{"compound": "alpha-Al2O3", "system": "tantalum hopping between interstitial positions, path: the lowest for long-range travel along one line, charge +2", "method": "PBEsol", "remark": "a rival form or path lies close; the supercell may bias an open shell's anisotropy; not checked against measurements", "slope of the migration barrier with tensile biaxial strain in the (001) plane [meV/%]": -49, "slope of the migration barrier with tensile strain under uniaxial stress along [100] (minimum over orientations) [meV/%]": -50, "slope of the migration barrier with tensile strain under uniaxial stress along [100] (maximum over orientations) [meV/%]": 18}